compound & space group & system & theory & remark & result \\
\hline
AgGaSe2O8 & C2/m & neutral Ag-on-Ga antisite defect, 48 atoms per supercell, pure elements as reference & r2SCAN+D3(BJ)-ATM & - & formation energy E_f 5.7 eV \\
NaLi2MoO3F3 & R3 & - & DFT-PBEsol & - & elastic stiffness coefficient c44 27.66 GPa; highest Γ-point phonon frequency of the simulation cell 906.5 cm-1; mixing enthalpy with respect to R3 Na3MoO3F3 and R3 Li3MoO3F3 0.258 meV/atom; ν (Hill average) 0.263; polycrystalline P-wave velocity 5.172 km/s; aggregate shear-wave velocity VS 2.933 km/s \\
L12 Fe3Pt & Pm-3m & Ir substitutional on Pt, 1 out of 8 & DFT (LDA) & - & average DOS within approximately ±0.4 eV of the Fermi level 1.392 states/eV per atom; near-EF spin polarization -26.23 %; total magnetic moment per cell 63.64 μ_B; maximum site-projected spin moment 2.530 μ_B \\
La2Au2Ga & P4/mbm & (100) facet, 11.8 Å thick & DFT (r2SCAN) & - & work function φ 2.9 eV \\
Sb6S4Te5 & Cm & 2D slab, 2L & r2SCAN+D3(BJ) & - & harmonic mean of the directional hole effective masses 0.691 mₑ \\
FeIr3 & P4/mmm & Y substituting for Ir (site 2 of 2), 1 in 24 & DFT-PBEsol & - & cell length a 3.796 Å; c lattice constant 3.789 Å; avg. dopant–NN distance (12 neighbors) 2.766 Å; atomic volume change ΔΩ/Ω0 2.181 % \\
Hf5Co4Zn & P4/mmm & - & DFT-PBEsol & without LO-TO splitting & top zone-centre optical mode 187 cm-1 \\
Y5CS5 & C2/m & - & SevenNet-0 (machine-learned potential) & - & bulk elastic modulus 76 GPa \\
Pd2In & Pnma & - & HSE03 & - & average DOS within approximately ±0.4 eV of the Fermi level 0.322 states/eV per atom \\
Sr2RhZn & R3m & (11-20) facet, 8.6 Å thick & BLYP & doubtful: it includes the strain energy of another functional's geometry & surface energy 0.6 J/m² \\
BaCaZn & C2/m & (010) facet, 6.7 Å thick & HSEsol & - & work function φ 2.5 eV \\
CaCu2Al & R-3m & (11-20) facet, 12.6 Å thick & hybrid DFT (HSE06) & - & computed Eg 0.0 eV \\
Sn2TeSe6 & C2/m & - & rVV10 & - & formation energy -0.2 eV/atom \\
Cs2Mn3Te4 & Ibam & neutral Mn-site vacancy (site 2 of 2), 36-atom supercell & hybrid DFT (HSE06) & not the ground state & total magnetic moment per cell 53 μ_B; maximum site-projected spin moment 4.497 μ_B \\
Ca4Cu3Zn & Pmm2 & neutral Zn-site vacancy, 32 atoms per supercell, pure elements as reference & PET-OMAD-S (machine-learned potential) & - & formation energy E_f 0.8 eV \\
Ge2ZrF8 & C2/m & sheet, 3 layers & hybrid DFT (HSE06) & - & computed Eg 5.8 eV \\
rhombohedral BaTiO3 & - & Pt substitutional on Ti, 1 out of 9 & DFT-PBEsol & - & substitutional energy 7.9 eV \\
LiNbOsSn & F-43m & - & DFT (LDA) & doubtful: the gap is so narrow that the bands may be inverted & harmonic mean of the directional hole effective masses 0.496 mₑ \\
Sc8Te & P-62m & neutral B interstitial, 27-atom cell & hybrid DFT (HSE06) & - & average DOS within approximately ±0.4 eV of the Fermi level 0.709 states/eV per atom \\
CrRu2 & P6_3/mmc & (10-10) facet, 7.1 Å thick & DFT (r2SCAN) & doubtful & average DOS within approximately ±0.2 eV of the Fermi level 1.033 states/eV per atom; near-EF spin polarization 6.20 %; maximum site-projected spin moment 3.088 μ_B \\
In8P5As2Sb & Amm2 & - & DFT-PBEsol & - & formation energy -0.2 eV/atom \\
Pd3Cu & Pm-3m & Co substituting for Cu, 1 in 8 & DFT (r2SCAN) & - & cell length a 3.839 Å; avg. dopant–NN distance (12 neighbors) 2.715 Å; atomic volume change ΔΩ/Ω0 0.164 % \\
Ag4InSnSb2 & Pmm2 & - & OFR2 & - & average DOS within approximately ±0.4 eV of the Fermi level 0.384 states/eV per atom \\
Ru2Co3Ni & P3m1 & (11-20) surface, 7.8 Å film & DFT-PBEsol & - & average nearest-neighbor distance 2.401 Å; slab thickness between the outermost nuclei 6.535 Å; smallest interatomic separation 2.330 Å \\
Y5GeTe4 & I4/m & (001) facet, 6.0 Å thick & DFT-PBEsol & - & work function φ 3.5 eV \\
Sb2Ge2O7 & C2/m & - & hybrid DFT (HSE06) & - & formation energy -1.5 eV/atom \\
Mn3FeCo4 & P4/mmm & - & PBEsol+DMFT & - & largest long-lived d-shell local moment in the paramagnetic state 3.300 μ_B; max. d-shell μ_inst 3.515 μ_B \\
CaHI & - & 2D slab & hybrid DFT (HSE06) & - & E_vac − E_VBM 7.2 eV \\
CoPSe & Pca2_1 & (100) facet, 11.0 Å thick & DFT (r2SCAN) & - & surface energy 1.1 J/m² \\
PdCd & - & (110)-cut slab, ≈11 Å thick, Cd → Hg substitution at the outermost Cd sites & TM & - & work function φ 4.3 eV \\
Nb2MnPd & P4/mmm & Cu substitutional on Pd, 1 out of 8 & BEEF-vdW & - & average DOS within approximately ±0.4 eV of the Fermi level 0.887 states/eV per atom \\
CaHfIr & P4/nmm & (100) surface, 11.2 Å film & vdW-DF-C09 & - & average DOS within approximately ±0.2 eV of the Fermi level 0.983 states/eV per atom \\